DFT results

Formula	Space group	Case	experiment	Method	Remark	Result
RbFeS2	C2/c	(001) surface, 9.5 Å film	-	GGA-PBEsol	-	surface energy 0.5 J/m2
NiAl	R3̄m, rhombohedral	point defect Pd_Ni, +1.6% biaxial strain in the (0001) plane (cubic {111}), 1 in 16 substituted	-	r²SCAN	-	substitution energy -0.7 eV
Cu2Se3S	Pm	-	-	GGA-PBE	-	volume 19 Å³/atom
Zn2PI	P3m1	(11-20) surface, 6.1 Å film	-	PET-OMAD-S (machine-learned potential)	-	surface energy 0.4 J/m2
ordered In₀.₆Ga₀.₄	I4/mmm, tetragonal	-	-	PET-OMat-S (machine-learned potential)	-	lowest optical phonon at the zone centre (negative if imaginary) 33.33 cm⁻¹
NbWS₂Se₂	Cm, monoclinic	two-dimensional crystal, 2-layer stack	-	optB88-vdW	doubtful	work function 6.1 eV
RhCu3	Cmmm	-	-	revTPSS	doubtful: it includes the strain energy of another functional's geometry	formation energy 0.0 eV/atom
Bi₅SbTe₉	-	neutral point defect V_Te (site 7 of 9) in a sheet, cell size N_atoms = 30	-	HSE06@PBE	-	electron affinity 4.2 eV
ordered Cd₀.₅Hg₀.₅S	Cm, monoclinic	point defect Mn_Cd, 25% Mn doping, +0.8% biaxial strain in the (101̄0) plane	-	HSEsol	doubtful: the step to a band edge, which was taken from another method's bands, may not hold here	theoretical widest gap near the Fermi level 0.926 eV; theoretical gap between filled and empty levels 0.926 eV
ZrHf₂N₄	Pm, monoclinic	neutral point defect Zr_Hf (site 4 of 4), cell size N_atoms = 28	-	GGA-PBE	-	mean outward shift of the defect site's first shell of neighbours 0.012 Å; largest shift of a host atom 0.019 Å
alpha-MoO3	Pnma	sheet, 2 layers	MoO3 (Pnma): ionisation energy = 9.5 eV	GGA-PBEsol	-	ionization energy 8.1 eV
Ni	-	(10-10) film, about 9 Å thick, with Au for the outermost Ni	-	GGA-PBE	-	net magnetic moment 0.4 μB/atom
marcasite-type OsP₂	Pnnm, orthorhombic	(010) facet, 14.7 Å thick	-	r²SCAN	-	mean distance to the nearest neighbour 2.256 Å; distance between the film's outermost nuclei 13.40 Å; shortest distance between two atoms 2.211 Å
TaNb3P4	Pmm2	Zr substituting for Nb (site 3 of 3), under -1.2% of biaxial strain in the (010) plane ({100} on the underlying tetragonal axes), 1 in 12	-	GGA-PBEsol	doubtful: the average over energy may be far from the value at the Fermi level itself, and can even change the other way	density of states within about 0.4 eV of the Fermi level 0.342 states/eV per atom
HgTi₃	Pm3̄m, cubic	-	-	LDA	-	density of states within about 0.4 eV of the Fermi level 1.316 states/eV per atom
alpha-GeTe	-	(112̄0) facet, 4.2 Å thick	-	HSE06@PBE	-	ionization energy 4.6 eV